At the HSE06 level, bismuth scandate in #161 (remark: with a line 98% as strong at 285 cm⁻¹) shows a HSE06 frequency of the most intense IR mode of 343 cm^-1.
At the HSE06 level, Cu2ZnSiTe2S2 in C2 (remark: with a line 92% as strong at 429 cm⁻¹) shows a HSE06 frequency of the most intense IR mode of 481 cm^-1.
According to HSE06+D3, Ag2SnTeSe2 in Cmc21 (remark: with a line 80% as strong at 263 cm⁻¹) has a HSE06 frequency of the most intense IR mode of 162 cm^-1.
According to HSE06, ilmenite-type manganese metastannate in #148 (remark: with a line 81% as strong at 304 cm⁻¹) has a HSE06 frequency of the most intense IR mode of 443 cm^-1.
According to HSE06, Mg3TeO6 in R-3 (remark: with a line 83% as strong at 688 cm⁻¹) has a HSE06 frequency of the most intense IR mode of 432 cm^-1.
According to HSE06+D3, tetraphosphorus triselenide in #62 (remark: with a line 92% as strong at 328 cm⁻¹) has a HSE06 frequency of the most intense IR mode of 377 cm^-1.
According to HSE06, trirutile nickel antimonate (remark: with a line 99% as strong at 481 cm⁻¹) has a HSE06 frequency of the most intense IR mode of 668 cm^-1.
According to HSE06+D3, CaLiCl<sub>3</sub> in #36 (remark: with a line 94% as strong at 378 cm⁻¹) has a HSE06 frequency of the most intense IR mode of 241 cm^-1.